DFT results

Within evGW@r2SCAN, Ga3BP4 (space group R3m, no. 160) (-2% uniaxial strain along [0001]) is found to have a computed Eg (direct) of 1.708 eV.